DFT results

Ba₃As [No. 166] by HSE06 -> density of states within about 0.2 eV of the Fermi energy 0.748 states/eV per atom, Fermi velocity averaged over the Fermi surface 2.908 10⁵ m/s
hcp Ba [P63/mmc] by r²SCAN -> density of states within about 0.4 eV of the Fermi energy 1.738 states/eV per atom
Zr2TaNb3N2 [Imma] by r2SCAN+D3(BJ)-ATM -> density of states within about 0.4 eV of the Fermi energy 0.679 states/eV per atom, excess enthalpy over a mechanical mixture of P4/nmm ZrNb₂N and P4/nmm ZrTa₂N 0.602 meV/atom
Mg₂HgZnS₄ [No. 156], point defect In_Hg, 1 out of 4 by PBEsol+D3(BJ) -> computed widest gap in the density of states around EF 1.400 eV, computed energy gap between occupied and unoccupied states 0.000 eV
Ti2RuSi2 [P4/mbm], (100) surface, 12.3 Å film by GGA-PBEsol -> surface energy 2.49 J m⁻²
HfZrTaSe₆ [No. 8] by r2SCAN+rVV10 -> formation energy per atom -1.32 eV per atom
Hf₂As(10-10) surface [No. 189], film 6.2 angstroms in thickness by HSE06 -> density of states within about 0.2 eV of the Fermi energy 0.359 states/eV per atom
Pb₂SnS₂Se(11-20) surface [No. 164], film 8.4 angstroms in thickness by GGA-PBEsol -> computed energy band gap 0.89 eV
Ti₅Cu₂Al₃ [No. 2], neutral point defect Ti_Al (next to 3 Al, 1 Cu and 8 Ti), simulation box of 30 atoms by HSEsol -> density of states within about 0.4 eV of the Fermi energy 0.659 states/eV per atom
FePt₃Ni₂ [No. 65] by r²SCAN -> density of states within about 0.4 eV of the Fermi energy 0.814 states/eV per atom, spin polarization ratio near the Fermi energy -57.97 %, largest atomic spin magnetic moment 3.426 μB
Mg₂Y₂Cu [No. 15], neutral point defect V_Mg, simulation box of 30 atoms by r2SCAN+SOC -> density of states within about 0.4 eV of the Fermi energy 0.821 states/eV per atom
PdAu₈(110) surface [No. 139], film 18.2 angstroms in thickness by GGA-PBEsol -> surface energy 1.23 J m⁻²
CaTl2PbBr6 [R3] by HSE06 (remark: doubtful) -> electron band mass 0.73 m0
BaNb₄O₆ [No. 123], point defect Pb_Nb (5-fold site), Pb doping level: 12.5% by r2SCAN-L -> density of states within about 0.4 eV of the Fermi energy 0.233 states/eV per atom
Zn₂SiF₈(010) surface [No. 12], film 9.7 angstroms in thickness by mBEEF -> IP 9.13 eV
LaCuNiGe₂(100) surface [No. 129], film 6.3 angstroms in thickness by GGA-PBEsol -> density of states within about 0.2 eV of the Fermi energy 0.777 states/eV per atom